Crystal & System & Method & Remark & Energy required for desorption of the etch product [eV] \\
\hline
m-HfO$_{2}$(-111) chlorinated to 9.2 Cl per nm² & reaction Hf(C2H5)4* → Hf vacancy + Hf(C2H5)4(g) at a top Hf atom (originally bonded to 4 O and 3 Cl), 1.31 nm² supercell & RPBE//r²SCAN+rVV10 & not checked against measurements; includes the strain of a crowded layer; may include a rearrangement of the surface & -1.27 \\
α-AlF3(01-12) with one added AlF3 unit & reaction Al(NMe3)2* + 3 F* → AlF3(NMe3)2(g) at the added Al atom (originally bonded to 5 F), 1.92 nm² cell & rev-vdW-DF2//r²SCAN+rVV10 & not checked against measurements; a state may be metastable & 2.15 \\
fluorinated (0001)-oriented alpha-phase Al$_{2}$O$_{3}$, fluorine areal density 10.2×10¹⁴ cm⁻² & reaction AlI3* → Al vacancy + AlI3(g) at a top Al atom (originally bonded to 3 F and 3 O), 1.37 nm² supercell with the surface rebuilt & rev-vdW-DF2//r²SCAN+rVV10 & not checked against measurements; a state may be metastable; the starting site has a lower form; the surface has many rebuilt forms, and lower ones may exist & 2.99 \\